First-principles data

The complex formed by substitutional carbon on the oxygen site and a vacant oxygen site in monoclinic ZrO2 (charge -1, spin 1/2, on the O site with 4 Zr at a mean 2.21 Å and the O site with 3 Zr at a mean 2.09 Å, about C1 symmetry, nucleus: Zr with 5 O at 2.07 to 2.32 Å and 1 C at 2.10 Å, 3.47 Å from the atom with the most spin) was studied in PBEsol on HSE06 geometries (remark: hardly checked against measurements for such a metal; much of the isotropic part may be the PAW potential's error; the isotropic part is numerically unsure by about 3 MHz; the orbital term is left out, and may be large; the isotropic part lacks core polarization), where its ⁹¹Zr Fermi contact term A_iso equals -8.45 MHz.